First-principles data

We ran r2SCAN+rVV10 on silicon magnesium oxide glass (Si$_{0.78}$Mg$_{0.22}$O$_{1.78}$) (remark: a learned potential made the glass) and found that its mean Born charge (Mg) is 1.97 e, its mean Born charge (O) is -1.61 e and its mean Born charge (Si) is 3.13 e.